Calculated properties

slab of Si(111) whose top-layer atoms are each capped with one H, etch step (*Si)SiH2Cl + HCl(g) → *SiH + SiH2Cl2(g) (HCl breaking the last Si-Si back bond), 1.15 nm² slab model
functional: r2SCAN+rVV10
interatomic distance between the newly bonded Si and H atoms in the product: 1.50 Å